PBE gives the (100) surface of Ti2GaSeS2 [C2] (10.6 Å film) a density of states within about 0.2 eV of the Fermi level of 0.706 states/eV per atom.
PBEsol gives a sheet of VCrBr6 a net magnetic moment of 0.6 μB/atom.
PBE predicts that Ta2NbN3 [#174] has a lattice constant a of 5.232 Å and a lattice constant c of 2.923 Å.
WC predicts that the (001) surface of rock-salt CsCl [#225] (6.9 Å thick layer) (remark: doubtful: it includes the strain energy of another functional's geometry) has a surface energy of 0.1 J/m2.
r²SCAN+D3(BJ) predicts that Br_Te (site 3 of 9) in Bi2Sb4Te9 [#1] (1-in-18 replacement) has a substitution energy of -0.3 eV.
LDA gives Sr2ZrTiO6 [Fm-3m] a density of 5.407 g/cm³, a mean distance to the nearest neighbour of 2.119 Å, a lattice constant a of 7.959 Å and a mean distance from Sr to its 12 nearest neighbours of 2.814 Å.
PBEsol gives the (010) surface of PtPdSe4 [P21/c] (5.9 Å film) an electron affinity of 4.2 eV.
r²SCAN gives the (001) surface of HfPdSi [Pnma] (7.5 Å film) a surface energy of 2.5 J/m2.
rSCAN gives the (11-20) surface of Ga2AlP2As [P3m1] (7.8 Å film) (remark: doubtful: it includes the strain energy of another functional's geometry) a surface energy of 0.9 J/m2.
MACE-MPA-0 (machine-learned potential) predicts that CaCdBi4O12 [#6] (remark: doubtful: the cell is unstable against strain in DFT) has a shear modulus (Hill average) of 44.30 GPa, a Young's modulus (Hill average) of 113.1 GPa, a Poisson's ratio (Hill average) of 0.277, a longitudinal speed of sound in a polycrystal of 4.453 km/s, a transverse speed of sound in a polycrystal of 2.474 km/s and an elastic Debye temperature of 332.3 K.
PBEsol predicts that AgCuAl [#156] has an elastic constant C13 of 80.84 GPa, an elastic constant C33 of 218.4 GPa and an elastic constant C44 of 37.36 GPa.
PBE predicts that N_i× in rock-salt GaN [#225] (cell size N_atoms = 32) has a largest shift of a host atom of 0.637 Å.
PBE gives the (001) surface of scheelite-type PbMoO4 (15.4 Å thick layer) an ionization energy of 7.2 eV.
PET-OMat-S (machine-learned potential) gives the (010) surface of FeNiB2 [#26] (3.9 Å thick layer) a surface energy of 2.3 J/m2.
PBE gives the (100) surface of Cu2Zn [#12] (7.9 Å thick layer) a surface energy of 1.3 J/m2.
PBE predicts that the (010) surface of HfZr5N6 [C2/m] (4.8 Å film) (remark: doubtful: it includes the strain energy of another functional's geometry) has a surface energy of 2.6 J/m2.